First-principles data

Task: estimate the HSE06 result for the point defect Ti_Mn⁰ in Ti3MnRh2 (space group P4/mmm, tetragonal) (24-atom cell, from the pure elements) (remark: doubtful: it includes the strain energy of another functional's geometry).
Answer: formation enthalpy 0.35 eV

Task: estimate the HSE06 result for the point defect Mg_Zn (next to 1 Pd and 2 Zn) in Ba3Pd2Zn4 (space group C2/m, monoclinic) (1 in 12).
Answer: density of states within about 0.4 eV of the Fermi energy 0.547 states/eV per atom

Q: What does r2SCAN give for the point defect Pd_Cu in Ca3Cu2Al7 (space group C2/m, monoclinic) (1 in 6)?
A: The energy of substitution is -1.28 eV.

Task: estimate the r2SCAN+SOC result for the point defect V_Ta⁰ (site 2 of 2) in Ta3Mo (space group Immm, orthorhombic) (36-atom cell).
Answer: density of states within about 0.4 eV of the Fermi energy 0.924 states/eV per atom